Computed values

Within DD-PBE0 on HSE06 geometries, platinum on a lattice site adjacent to a carbon interstitial in c-elemental silicon (charge +1, spin 1/2, about Cs symmetry, nucleus: Si with 4 Si at 2.32 to 2.36 Å, 3.29 Å from the atom with the most spin, mean of 2 alike) (remark: the isotropic part lacks core polarization) is found to have an isotropic ²⁹Si hyperfine coupling a of -43.3 MHz and an axial ²⁹Si hyperfine coupling b (A∥ = a + 2b) of -5.90 MHz.